First-principles data

At the HSE06 on r²SCAN geometries level, an In atom (with a share of the trapped electrons; neighbours O at 2.16, 2.17, 2.35 and 2.48 Å; nearest metal Zn at 2.57 Å; 2.58 Å from the defect) at interstitial H (charge -1; as a hydroxyl; nearest metals In at 2.6 Å, Ga at 2.6 Å, Ga at 2.8 Å, In at 2.8 Å and In at 3.1 Å) in amorphous phase of In-Ga-Zn-O with 10:1:1 cation stoichiometry (remark: such values missed their lab check, which had only other elements; a learned potential made the glass; it may ionize in a larger cell; metals trap two of the electrons, and in HSE06 such forms are almost never as stable as charge +1; includes a lasting rearrangement of the glass) shows a quadrupole coupling C_Q of ¹¹⁵In of -406 MHz and a field-gradient asymmetry η of 0.30.